Calculated properties

- Ti₃MoNi₂ (space group #123): AM05 DOS near EF (about ±0.4 eV) 1.113 states/eV per atom
- TiNb₅W₂Al₄ (space group #107): DFT-PBEsol DOS near EF (about ±0.4 eV) 0.753 states/eV per atom, Γ-point frequency of the computational cell's topmost phonon branch 333.4 1/cm, enthalpy of mixing ΔH_mix from the P4/mmm end members Ti₃WAl₂ and Nb₃WAl₂ 0.343 meV atom⁻¹
- Mg₄Ga₄PN₃ (space group #107): BEEF-vdW DOS near EF (about ±0.4 eV) 0.170 states/eV per atom
- Y₆InBiO₂ (space group #225): HSE12s DOS near EF (about ±0.4 eV) 0.767 states/eV per atom, shear modulus (VRH average) 23.62 GPa, isotropic Young's modulus in the Voigt–Reuss–Hill (VRH) scheme 64.83 GPa, Γ-point frequency of the computational cell's topmost phonon branch 358.4 1/cm, enthalpy of mixing ΔH_mix from the Pm3̄m end members Y₃InO and Y₃BiO 4.960 meV atom⁻¹, ν (Hill average) 0.372
- antiperovskite La₃InN: DFT-PBEsol DOS near EF (about ±0.4 eV) 0.579 states/eV per atom, Γ-point frequency of the computational cell's topmost phonon branch 341.8 1/cm
- Zr₃Hf₂NbN₆ (space group #156): LDA (VWN) DOS near EF (about ±0.4 eV) 0.345 states/eV per atom
- CaCdGa3 (space group F222): PBEsol+D3(BJ) DOS near EF (about ±0.4 eV) 0.218 states/eV per atom
- WV₂Cr (space group #99): DFT (LDA) DOS near EF (about ±0.4 eV) 0.944 states/eV per atom
- Mg₄ZnCd₃Al₄ (space group #215): r2SCAN+SOC DOS near EF (about ±0.4 eV) 0.345 states/eV per atom
- Pd₅Ge₇ (space group #107): DFT-r2SCAN DOS near EF (about ±0.4 eV) 0.358 states/eV per atom
- YSc₃As₃S (space group #38): DFT-HSE06 DOS near EF (about ±0.4 eV) 0.208 states/eV per atom, Γ-point frequency of the computational cell's topmost phonon branch 285.1 1/cm, enthalpy of mixing ΔH_mix from the Cmmm end members Sc₄As₃S and Y₄As₃S 11.44 meV atom⁻¹
- La6As2SbBi3 (space group C2/m), at 6 GPa: rMGGAC DOS near EF (about ±0.4 eV) 0.145 states/eV per atom
- fluorite-type lutetium dihydride: optB88-vdW DOS near EF (about ±0.4 eV) 0.197 states/eV per atom
- Sr₂PN (space group #8): HISS (remark: doubtful: it relaxed to a cell whose proportions differ from the given one's by over 8%) DOS near EF (about ±0.4 eV) 0.278 states/eV per atom, enthalpy of mixing ΔH_mix from the C2/m end members SrN and SrP 117.8 meV atom⁻¹
- Ir2AgAuSn8 (space group I4/mmm), +6.75% shear strain between [001] and [100]: r2SCAN+SOC DOS near EF (about ±0.4 eV) 0.394 states/eV per atom, strain energy 7.394 meV atom⁻¹, shear stress τ 1.455 GPa
- Ga6N2P2SbAs (space group P1): DFT-PBEsol DOS near EF (about ±0.4 eV) 0.077 states/eV per atom, shear modulus (VRH average) 51.14 GPa, isotropic Young's modulus in the Voigt–Reuss–Hill (VRH) scheme 129.1 GPa, ν (Hill average) 0.262, HV (empirical estimate) 7.722 GPa, polycrystalline P-wave velocity 5.445 km s⁻¹
- Pd₅PtAg₂ (space group #71): DFT-r2SCAN DOS near EF (about ±0.4 eV) 0.969 states/eV per atom, Γ-point frequency of the computational cell's topmost phonon branch 221.8 1/cm, enthalpy of mixing ΔH_mix from the Cmmm end members Pd₃Ag and Pt₃Ag -17.43 meV atom⁻¹
- W₂OF₈ (space group #12), (001)-plane biaxial strain: +3.6%: DFT (LDA) DOS near EF (about ±0.4 eV) 0.493 states/eV per atom, strain energy 4.057 meV atom⁻¹, avg. in-plane stress (+ = tension) 1.169 GPa
- Ca₃Mg₂Al (space group #123): r2SCAN+SOC DOS near EF (about ±0.4 eV) 0.647 states/eV per atom
- nickel(II) sulfide (NiS) (space group #225): BLYP DOS near EF (about ±0.4 eV) 0.817 states/eV per atom, Γ-point frequency of the computational cell's topmost phonon branch 265.5 1/cm
- Ca₃LaFe₄C₄ (space group #107): DFT-r2SCAN DOS near EF (about ±0.4 eV) 0.712 states/eV per atom
- Fe₆InPb₅ (space group #44): DFT-PBEsol DOS near EF (about ±0.4 eV) 0.786 states/eV per atom, spin polarization near EF -24.29 %, shear modulus (VRH average) 46.67 GPa, isotropic Young's modulus in the Voigt–Reuss–Hill (VRH) scheme 118.9 GPa, Γ-point frequency of the computational cell's topmost phonon branch 241.1 1/cm, largest local spin magnetic moment μ_spin 2.222 μ_B
- LaScCo₄Ni₂C₂ (space group #139): MS-PBEl DOS near EF (about ±0.4 eV) 0.653 states/eV per atom
- Zr₂VCr (space group #166), in the unit cell of Zr₂VMo: DFT (LDA) DOS near EF (about ±0.4 eV) 1.517 states/eV per atom, spin polarization near EF -25.14 %, largest local spin magnetic moment μ_spin 1.773 μ_B
- Pt₂Pd₂Mg (space group #71): LAK DOS near EF (about ±0.4 eV) 0.850 states/eV per atom
- Sc₆Cr₂InS₃ (space group #12): r2SCAN+rVV10 (remark: not the ground state) DOS near EF (about ±0.4 eV) 0.586 states/eV per atom, spin polarization near EF -1.94 %, largest local spin magnetic moment μ_spin 4.122 μ_B
- FePtNi₁₀ (space group #12): DFT-r2SCAN DOS near EF (about ±0.4 eV) 0.950 states/eV per atom, spin polarization near EF -69.70 %, Γ-point frequency of the computational cell's topmost phonon branch 287.4 1/cm, largest local spin magnetic moment μ_spin 3.247 μ_B, enthalpy of mixing ΔH_mix from the Cmmm end members FeNi₅ and PtNi₅ 8.152 meV atom⁻¹
- WTi₃SSe₇ (space group #156): HSE06+D3(BJ) DOS near EF (about ±0.4 eV) 0.184 states/eV per atom
- Pd₇PtB₄ (space group #8): DFT (LDA) DOS near EF (about ±0.4 eV) 0.274 states/eV per atom
- CaBi (space group #194): DFT (LDA) DOS near EF (about ±0.4 eV) 0.329 states/eV per atom
- YLuZnIn (space group #119): DFT-HSE06 DOS near EF (about ±0.4 eV) 0.496 states/eV per atom, Γ-point frequency of the computational cell's topmost phonon branch 183.1 1/cm, enthalpy of mixing ΔH_mix from the Fm3̄m end members Y₂ZnIn and Lu₂ZnIn 0.367 meV atom⁻¹
- Ti₃W₃Al₂C₄ (space group #156): GAM DOS near EF (about ±0.4 eV) 0.376 states/eV per atom